Simulation summary

At the PET-OMat-S (machine-learned potential) level, orthorhombic ordered Ba0.5Sr0.5Zn2 (space group No. 44) (remark: doubtful: it relaxed to a cell whose proportions differ from the given one's by over 8%; without LO-TO splitting) shows an ω_max(Γ) of 133 cm-1.
At the rVV10 level, α-Bi2SeO5 (+4.5% (001) biaxial strain) (remark: without LO-TO splitting) shows an ω_max(Γ) of 740 cm-1.
According to DFT-HSE06, In3Al2P3As2 (space group Imm2) (+2% biaxial strain in the (001) plane, other dimensions held) (remark: without LO-TO splitting) has an ω_max(Γ) of 402 cm-1.
At the DFT-r2SCAN level, rhombohedral intermetallic NiAuAg2 (space group No. 160) (remark: without LO-TO splitting) shows an ω_max(Γ) of 218 cm-1.
At the DFT-PBEsol level, tetragonal BaMgZrSe4 (barium magnesium zirconium selenide) (space group No. 125) (remark: without LO-TO splitting) shows an ω_max(Γ) of 333 cm-1.
According to MACE-MPA-0 (machine-learned potential), triclinic intermetallic TaNbW2Mo8 (space group No. 2) (-1.2% (100) biaxial strain) (remark: without LO-TO splitting) has an ω_max(Γ) of 261 cm-1.
At the rVV10 level, monoclinic WRe2S2Se4 (space group No. 8) (remark: without LO-TO splitting) shows an ω_max(Γ) of 388 cm-1.
At the DFT-r2SCAN level, orthorhombic intermetallic MnPd5 (space group No. 65) (remark: without LO-TO splitting) shows an ω_max(Γ) of 214 cm-1.
According to DFT-r2SCAN, tetragonal CuHg2BS4 (space group No. 82) (+0.75% axial strain in the [100] direction) (remark: without LO-TO splitting) has an ω_max(Γ) of 598 cm-1.
According to rVV10, trigonal Bi4Sb2Se3 (space group No. 164) (lattice fixed to that of Bi4As2Se3) (remark: without LO-TO splitting) has an ω_max(Γ) of 160 cm-1.
At the DFT-r2SCAN level, cubic BaWF6 (barium tungsten fluoride) (space group No. 225) (-2% axial strain in the [001] direction) (remark: without LO-TO splitting) shows an ω_max(Γ) of 644 cm-1.
At the HISS level, tetragonal intermetallic TaPd (space group No. 129) (-0.8% axial strain in the [100] direction) (remark: without LO-TO splitting) shows an ω_max(Γ) of 213 cm-1.
At the DFT-r2SCAN level, FeNi3Al4 (space group P4/mmm) (-2.4% biaxial strain in the (100) plane) (remark: without LO-TO splitting) shows an ω_max(Γ) of 415 cm-1.
At the DFT-PBEsol level, Cd5HgS6 (space group P3m1) (remark: without LO-TO splitting) shows an ω_max(Γ) of 294 cm-1.
At the DFT-HSE06 level, orthorhombic In4AlPAs4 (space group No. 44) (+1% axial strain in the [100] direction) (remark: without LO-TO splitting) shows an ω_max(Γ) of 354 cm-1.
At the rVV10 level, TlTeH (space group P-1) (+0.8% biaxial strain in the (100) plane) (remark: without LO-TO splitting) shows an ω_max(Γ) of 4203 cm-1.
At the PET-MAD-S 1.6 (machine-learned potential) level, PtSi (space group Pm-3m) (remark: without LO-TO splitting) shows an ω_max(Γ) of 116 cm-1.
According to DFT-PBEsol, hexagonal SnAs (tin arsenide) (space group No. 194) (remark: without LO-TO splitting) has an ω_max(Γ) of 184 cm-1.
According to DFT-r2SCAN, tetragonal Cd2GeSiP4 (space group No. 82) (at 3 GPa) (remark: without LO-TO splitting) has an ω_max(Γ) of 486 cm-1.
According to DFT-r2SCAN, trigonal intermetallic Pt9Al2In (space group No. 164) (remark: without LO-TO splitting) has an ω_max(Γ) of 230 cm-1.
According to r²SCAN+D3(BJ)-ATM, 2H-YCuO2 (space group P63/mmc) (-0.8% uniaxial strain along [0001]) (remark: without LO-TO splitting) has an ω_max(Γ) of 749 cm-1.
At the DFT-PBEsol level, Ta3Mo (space group Immm) (on the lattice of Zr3Mo) (remark: without LO-TO splitting) shows an ω_max(Γ) of 156 cm-1.
At the DFT-PBEsol level, NbRh2Zn (space group I4/mmm) (remark: without LO-TO splitting) shows an ω_max(Γ) of 218 cm-1.
According to DFT-HSE06, tetragonal KTaAs2 (potassium tantalum arsenide) (space group No. 122) (-0.8% (001) biaxial strain) (remark: without LO-TO splitting) has an ω_max(Γ) of 305 cm-1.